{"formula": "SnSi3O8", "sg": "No. 71", "xc": "MACE-MPA-0 (machine-learned potential)", "ΔE_f [eV atom⁻¹]": -2.42}
{"formula": "Cr2Ge2O7", "sg": "No. 12", "xc": "PBE+U", "ΔE_f [eV atom⁻¹]": -2.14}
{"formula": "NaAgO", "sg": "No. 123", "xc": "PBE", "ΔE_f [eV atom⁻¹]": -0.71}
{"formula": "Na2PbGeS4", "sg": "C2/m", "xc": "PBEsol", "remark": "doubtful: it includes the strain energy of another functional's geometry", "ΔE_f [eV atom⁻¹]": -0.63}
{"formula": "WTaSSe3", "sg": "No. 156", "xc": "PET-OMAD-S (machine-learned potential)", "remark": "doubtful: it includes the strain energy of another functional's geometry", "ΔE_f [eV atom⁻¹]": -0.79}
{"formula": "Pb6S3SeTe2", "sg": "No. 12", "xc": "PET-OMAD-S (machine-learned potential)", "ΔE_f [eV atom⁻¹]": -0.47}
{"formula": "Ni4GeSi", "sg": "Pmn21", "xc": "SevenNet-0 (machine-learned potential)", "ΔE_f [eV atom⁻¹]": -0.44}
{"formula": "CrMoN2", "sg": "No. 164", "xc": "PBE", "remark": "doubtful", "ΔE_f [eV atom⁻¹]": -0.45}
{"formula": "Mg4TlSb", "sg": "No. 166", "xc": "PET-OMAD-S (machine-learned potential)", "ΔE_f [eV atom⁻¹]": -0.19}
{"formula": "Si5C4Ge", "sg": "No. 156", "xc": "RPBE", "remark": "doubtful: it includes the strain energy of another functional's geometry", "ΔE_f [eV atom⁻¹]": 0.00}
{"formula": "Ge3Si3N8", "sg": "No. 9", "xc": "LDA", "remark": "doubtful: it includes the strain energy of another functional's geometry", "ΔE_f [eV atom⁻¹]": -0.86}
{"formula": "Y5Si3Ge", "sg": "No. 193", "xc": "PBE", "ΔE_f [eV atom⁻¹]": -0.69}
{"formula": "GeSSe", "sg": "No. 156", "xc": "r2SCAN+D3(BJ)", "remark": "doubtful: it includes the strain energy of another functional's geometry", "ΔE_f [eV atom⁻¹]": -0.26}
{"formula": "PtCoSi2", "sg": "No. 123", "xc": "r2SCAN", "remark": "doubtful: it includes the strain energy of another functional's geometry", "ΔE_f [eV atom⁻¹]": -0.16}
{"formula": "W3RuCN3", "sg": "P3m1", "xc": "PBE", "remark": "doubtful: it includes the strain energy of another functional's geometry", "ΔE_f [eV atom⁻¹]": 0.04}
{"formula": "Hf4Se3S5", "sg": "No. 8", "case": "Cm order with 58% unlike pairs", "xc": "PET-OMAD-S (machine-learned potential)", "remark": "doubtful: it includes the strain energy of another functional's geometry", "ΔE_f [eV atom⁻¹]": -1.50}